compound; symmetry; system; method; remark; result
the reaction Si2Cl6* → SiCl2SiCl3* + Cl* on Co/Si-terminated CoSi(100) precovered with 20.5 Co per nm²; -; 1.17 nm² cell; harmonic transition-state theory on RPBE//rev-vdW-DF2; "may be too fast, as any rise to the separated fragments isn't counted; further bonds break past the saddle"; log10 of the reaction probability per gas-surface collision at 300 °C -15.8
atomic H adsorbed on Al/Rh-terminated RhAl(110) precovered with 3.0 N(CH3)2 per nm²; -; 1.01 nm² of surface per periodic cell; optB88-vdW//rev-vdW-DF2; the same calculation in rev-vdW-DF2 missed its lab check on clean surfaces; "ΔEf (vs. H2(g)) -0.45 eV; weakening of adsorption relative to the clean surface (positive if weaker) -0.02 eV"
(31-41) TB in TaN (WC structure); -; -; LAK + Landauer transport; "the same calculation in r2SCAN missed its lab check on pure metals' clean boundaries; sensitive to the cell, as the crystal has few channels"; "area-normalized resistance 47.6 fΩ m²; mean electron reflectivity 57.4 %; Landauer conductance divided by cross-sectional area 0.01207 ×10¹⁵ S/m²"
uncovered (111) face of rhodium; -; band of the in-plane vibration of H bonded to three Rh (one mode per cell) at the reacting site before the step C5H5* + H* → CpH (earlier: CpH dissociates at a bond to H), cell covering 1.0 square nanometres; rev-vdW-DF2; such values missed their lab check in r2SCAN+rVV10; harmonic normal-mode frequency 731 cm^-1
W(110)/a-Al2O3/W(110) stack with 6.2 extra O atoms per nm²; -; "added N atom (bonded to 1 Al at 1.84 Å and 3 W at 2.04 to 2.13 Å; 1.2 Å outside the electrode's outer plane) at N on O's site (1.2 Å outside the electrode's outer plane) in a stack"; PBEsol ΔSCF on r2SCAN geometries; "atoms' shifts narrowly missed their lab check; one small model of the interface; the stack has a lower, rebuilt form; the oxide's binding energies are probably too high"; N 1s core-electron binding energy (CEBE) from the Fermi level, with one-line calibration to experiment 397.07 eV
a-In-Ga-O (cation ratio In:Ga = 1:2); -; "Ga atom (bonded to 4 O; 2.63 Å from the defect) at an O vacancy (charge 0; the missing O was bonded to 3 Ga; nearest metals Ga at 1.5 Å, Ga at 1.6 Å, Ga at 2.6 Å, In at 3.1 Å and Ga at 3.4 Å)"; r²SCAN; "such values missed their lab check; a learned potential made the glass"; "⁷¹Ga quadrupolar coupling constant C_Q 16.6 MHz; asymmetry parameter η of the electric field gradient tensor 0.53"
cubic Y2O3; Ia-3, cubic; Si_Y-H_i, charge +1, spin 1/2, on the Y site with 6 O at a mean 2.28 Å, about C1 symmetry, nucleus: H with 1 O at 1.00 Å and 2 Y at 2.64 to 2.71 Å, part of the defect, 2.1 Å from the atom with the most spin; DD-PBE0 on HSE06 geometries; this charge is never the stable one; "isotropic hyperfine constant a of the ¹H nucleus -23.3 MHz; T(¹H) (A∥ = A_iso + 2T) 34.2 MHz; Voronoi spin population of the atom 0.246 electrons"
a (001) superlattice of anatase TiO2 and SnO2; -; 2 and 1 cation planes in turn, stress-free, space group I41/amd, the ideal anatase cell's axes a ≤ b; PBEsol on r2SCAN+rVV10 geometries; not checked against measurements; "average BEC of Ti along a 6.44 e; mean Born charge of titanium in the b direction 6.44 e; mean cc component of the Born effective charge tensor of Ti 5.16 e; average BEC of Sn along a 4.01 e; mean Born charge of tin in the b direction 4.01 e; mean cc component of the Born effective charge tensor of Sn 5.00 e"
zinc-blende ZnS; -; v_Zn-H_i, charge -1, C3v symmetry, local vibrational mode: the highest of 3, mainly a stretch of S-H; PBEsol at r2SCAN's lattice; -; harmonic mode frequency ω (64-site supercell, Brillouin zone sampled at one point) 2351 cm^-1
monoclinic ZrO2; P21/c; Ca on Zr's site next to N on O's site, charge +2, spin 1/2, on the O site with 3 Zr at a mean 2.09 Å, about C1 symmetry, nucleus: O with 1 N at 1.33 Å, 2 Zr at 2.22 to 2.49 Å and 1 Ca at 2.30 Å, 1.33 Å from the atom with the most spin; HSE; -; "¹⁷O Fermi contact term -19.0 MHz; anisotropic part b of the ¹⁷O hyperfine interaction (A∥ = a_iso + 2b) -32.8 MHz; ¹⁷O quadrupole coupling constant -11.8 MHz; ηQ 0.42; Voronoi spin population of the atom 0.176 electrons; spin-up minus spin-down s occupation in the atom's PAW sphere 0.003 electrons"
Si(100)-(2×1), with one H on each dimer atom; -; "band of the rock of CH2 bonded to C and N (mixed with the rock of CH3 bonded to C; 6 modes per cell) at the reacting site after the step Si-H* + Hf(NEt2)4 → Si-Hf(NEt2)3* + HNEt2, 1.2 nm² cell"; r2SCAN+rVV10; "not checked against measurements; the product may have lower forms"; IR intensity per cell with the field normal to the surface 1.8 km/mol
amorphous In-Ga oxide (In:Ga = 3:1); -; O atom (neighbours Ga at 1.90 Å (which has 4 O), Ga at 1.96 Å (6 O), In at 2.08 Å (5 O)), defect-free, quenched sample 7, 1 eV broadening, energy scale calibrated to ZnO's measured peak; r2SCAN with a full core hole; "such values missed their lab check; a learned potential made the glass"; "O K-edge absorption threshold (taken at a cross-section of 0.25 Mb) 531.44 eV; center of gravity of the O K-edge absorption from 528 to 548 eV 538.55 eV; O K-edge XAS peak position (1st of 2 peaks) 534.8 eV; energy of the 2nd of 2 maxima in the oxygen K-edge X-ray absorption spectrum 539.2 eV"